First-principles data

At the HSE06 level, V_O–S_O in wurtzite ZnO (P6₃mc) shows a metastable (+/2+) thermodynamic transition level above the valence band edge of 1.90 eV, a metastable (+/2+) thermodynamic transition level below the conduction band edge of 0.63 eV, a metastable (0/+) thermodynamic transition level above the valence band edge of 1.38 eV and a metastable (0/+) thermodynamic transition level below the conduction band edge of 1.15 eV.